DFT results

Within MACE-MPA-0 (machine-learned potential), a neutral Ta antisite on the Nb site in Ta₂NbN₃ (tantalum niobium nitride) in No. 38 (30-atom supercell, elemental reference states) is found to have a formation energy of -0.06 eV.

A neutral Zn antisite on the Sc site in Mg-Sc-Zn compound MgSc₂Zn in No. 123 (32-atom supercell, elemental reference states) was studied in HSE06 (remark: doubtful: it includes the strain energy of another functional's geometry), where its formation energy equals 0.55 eV.

The neutral Ga vacancy in CsGaSe₂ (cesium gallium selenide) in No. 15 (32-atom supercell, elemental reference states) was studied in r2SCAN+D3(BJ), where its formation energy equals 3.93 eV.

Within HSE06, the neutral Al vacancy in V-Al compound V₃Al in No. 65 (36-atom simulation cell, Al-rich chemical potentials) (remark: doubtful: it includes the strain energy of another functional's geometry) is found to have a formation energy of 2.02 eV.

The neutral Zn vacancy (5-fold site) in Sr₂PtZn₃Ge₄ (strontium platinum zinc germanide) in No. 115 (30-atom supercell, elemental reference states) was studied in PBEsol (remark: doubtful), where its formation energy equals 0.79 eV.

Within PET-OMat-S (machine-learned potential), the neutral Y vacancy in Y-Ag-Ga compound Y₂AgGa₉ in No. 123 (24-atom supercell, elemental reference states) is found to have a formation energy of 2.52 eV.

A neutral Pd vacancy (site 1 of 5) in Pd12In3Sb in P4/mmm (32-atom cell, from the pure elements) was studied in PBEsol, where its formation energy equals 1.41 eV.

The neutral Ag vacancy (site 3 of 3) in Ba₂Ag₄Bi₃Sb (barium silver bismuth antimonide) in No. 115 (30-atom supercell, elemental reference states) was studied in r2SCAN, where its formation energy equals 0.19 eV.

Within r2SCAN+SOC, a neutral Ag antisite on the Al site (site 1 of 3) in Ag-Cu-Al compound AgCu₄Al₃ in No. 51 (32-atom supercell, elemental reference states) (remark: doubtful: it includes the strain energy of another functional's geometry) is found to have a formation energy of 0.67 eV.

A neutral Be interstitial in NaLiBe2As2 in P-3m1 (54-atom cell, from the pure elements) was studied in rMS-RPBEl (remark: doubtful: it includes the strain energy of another functional's geometry), where its formation energy equals 2.92 eV.

A neutral Br antisite on the Ge site in Cs₂GeBr₆ in No. 225 (36-atom supercell, elemental reference states) was studied in MACE-MPA-0 (machine-learned potential), where its formation energy equals 3.54 eV.

Within HSE06, neutral Cu at an interstitial site in Li₂ScMnS₄ (lithium scandium manganese sulfide) in No. 10 (32-atom supercell, elemental reference states) (remark: doubtful: it includes the strain energy of another functional's geometry) is found to have a formation energy of -0.36 eV.

A neutral Si antisite on the Pt site (5-fold site) in La₂Pt₃AgSi₄ (lanthanum platinum silver silicide) in No. 115 (40-atom supercell, elemental reference states) was studied in MS1 (remark: doubtful: it includes the strain energy of another functional's geometry), where its formation energy equals 2.19 eV.

A neutral Se vacancy (site 2 of 2) in Mo2VSe2Te4 in P3m1 (36-atom cell, from the pure elements) was studied in r2SCAN+rVV10, where its formation energy equals 1.74 eV.

The neutral In vacancy (site 2 of 5) in In₂PAs in No. 25 (32-atom supercell, elemental reference states) was studied in r2SCAN (remark: doubtful), where its formation energy equals 4.52 eV.

A neutral Cu antisite on the Zn site (13-fold site) in Au-Cu-Zn compound Au₂CuZn₄ in No. 166 (28-atom supercell, elemental reference states) was studied in r2SCAN, where its formation energy equals 0.31 eV.

A neutral Ga self-interstitial in InGa₅P₄As₂ in No. 21 (24-atom supercell, elemental reference states) was studied in HSE06 (remark: doubtful: it includes the strain energy of another functional's geometry), where its formation energy equals 4.03 eV.

Within r2SCAN, a neutral U-on-Fe antisite (site 2 of 2) in UFe8Al4 in C2/m (26-atom cell, from the pure elements) (remark: doubtful: it includes the strain energy of another functional's geometry) is found to have a formation energy of -0.61 eV.

Within PBEsol, the neutral Ge vacancy in Mn₅FeGe₃ (manganese iron germanide) in No. 193 (36-atom supercell, elemental reference states) is found to have a formation energy of 0.47 eV.

A neutral In interstitial in InGa3Al2P6 in C2 (36-atom cell, from the pure elements) was studied in r2SCAN, where its formation energy equals 4.42 eV.

A neutral Sc vacancy in Sc4Ru3Co in I4/mmm (32-atom cell, from the pure elements) was studied in PBEsol, where its formation energy equals 4.98 eV.

The neutral O vacancy (site 1 of 8) in HfZrGe₂O₈ in No. 6 (24-atom supercell, elemental reference states) was studied in LAK (remark: doubtful: it includes the strain energy of another functional's geometry), where its formation energy equals 5.20 eV.

Within PBEsol+D3, the neutral Ga vacancy (site 1 of 8) in Ga₈Se₃S₅ in No. 1 (32-atom supercell, elemental reference states) (remark: doubtful: it includes the strain energy of another functional's geometry) is found to have a formation energy of 3.56 eV.

Within MACE-MPA-0 (machine-learned potential), neutral B at an interstitial site in V-Ru compound V₂Ru in No. 139 (27-atom simulation cell, Ru-rich chemical potentials) is found to have a formation energy of 1.54 eV.

Within PBEsol, a neutral Ga vacancy (site 2 of 5) in Ga5Al3P2As6 in Pm (32-atom cell, from the pure elements) (remark: doubtful) is found to have a formation energy of 3.30 eV.

Within r2SCAN+rVV10, the neutral Co vacancy (site 1 of 4) in Nb-Mo-Co-Al compound NbMoCo₈Al₂ in No. 156 (36-atom supercell, elemental reference states) (remark: doubtful: it includes the strain energy of another functional's geometry) is found to have a formation energy of 1.07 eV.

Within PBEsol, the neutral In vacancy in Sc-Zn-In compound Sc₆ZnIn in No. 123 (32-atom supercell, elemental reference states) is found to have a formation energy of 3.78 eV.

The neutral Cs vacancy in CsAu₃S₂ (cesium gold sulfide) in No. 164 (36-atom supercell, elemental reference states) was studied in PBEsol (remark: doubtful), where its formation energy equals 3.25 eV.

A neutral Se self-interstitial in spinel MgSc₂Se₄ in No. 227 (28-atom supercell, elemental reference states) was studied in rSCAN (remark: doubtful: it includes the strain energy of another functional's geometry), where its formation energy equals 1.37 eV.

The neutral Co vacancy in Nb-Ru-Co-Ni compound NbRuCoNi in No. 47 (32-atom supercell, elemental reference states) was studied in r2SCAN (remark: doubtful: it includes the strain energy of another functional's geometry), where its formation energy equals 1.75 eV.

Within PBEsol, the neutral Ti vacancy (site 2 of 2) in ZrTi₃N₂ (zirconium titanium nitride) in No. 38 (24-atom supercell, elemental reference states) is found to have a formation energy of 4.28 eV.

A neutral Ir vacancy (site 3 of 3) in La2Ir4AsP3 in P-4m2 (30-atom cell, from the pure elements) was studied in HSE06 (remark: doubtful: it includes the strain energy of another functional's geometry), where its formation energy equals 1.74 eV.